* low-density non-crystalline InGaZnO₄ (mass density 5.53 g/cm³), Ga atom (neighbours O at 1.83, 1.91 and 1.95 Å; H at 1.54 Å; nearest metal Ga at 2.68 Å; 1.54 Å from the defect) at interstitial H (charge -1; as H on metal; nearest metals Ga at 1.5 Å, Ga at 2.5 Å, Ga at 2.6 Å, Zn at 3.2 Å and Ga at 3.4 Å): LAK ΔSCF on r2SCAN geometries (remark: not checked against measurements; a learned potential made the glass; usually not the lowest form at this charge; includes a lasting rearrangement of the glass; without the cell's charged background, about 0.2 eV higher per unit of positive charge) core-level Ga 2p binding-energy shift (relative to its element's mean in the defect-free film) 0.20 eV
* amorphous Ga₂O₃, Ga atom (with a share of the trapped electrons; neighbours O at 1.90, 1.91 and 1.92 Å; nearest metal Ga at 2.41 Å; 1.71 Å from the defect) at an O vacancy holding one H (charge -1; as H on metal; the missing O was bonded to 3 Ga; nearest metals Ga at 1.7 Å, Ga at 1.9 Å, Ga at 2.3 Å, Ga at 3.4 Å and Ga at 3.6 Å): r2SCAN ΔSCF (remark: not checked against measurements; a learned potential made the glass; metals trap two of the electrons, and in HSE06 such forms are almost never as stable as charge +1; without the cell's charged background, about 0.2 eV higher per unit of positive charge) core-level Ga 2p binding-energy shift (relative to its element's mean in the defect-free film) -0.49 eV